Simulation summary

According to transition-state theory on HSE06-D3(BJ)//r2SCAN+rVV10 (no better than guessing on published processes), the initial uptake of RuO4 with no inhibitor on OH-terminated Cu2O(100) (5.6 bridging groups per nm², a model for native Cu oxide) relative to OH-terminated amorphous SiO2 (4.1 groups per nm²) (under 10 Pa of precursor) (remark: r2SCAN+rVV10 missed its lab check on sticking probabilities; first steps on ideal surfaces, not a film's selectivity; one patch of a glass that a learned potential made; the limits are for a further step that takes 1 s or no time; the slab has a lower form; this approach missed its lab check on selectivity; uptake on oxidised Cu may be too high) has a lower end of the estimated range of log10 of the oxidised Cu versus SiO2 uptake-rate ratio at 150 °C of 13.4, a lower end of the estimated range of log10 of the oxidised Cu versus SiO2 uptake-rate ratio at 250 °C of 9.6, a lower end of the estimated range of log10 of the oxidised Cu versus SiO2 uptake-rate ratio at 350 °C of 5.9, an upper bound of the log10 uptake-rate ratio of oxidised Cu to SiO2 at 150 °C of 25.0, an upper bound of the log10 uptake-rate ratio of oxidised Cu to SiO2 at 250 °C of 23.3 and an upper bound of the log10 uptake-rate ratio of oxidised Cu to SiO2 at 350 °C of 22.2.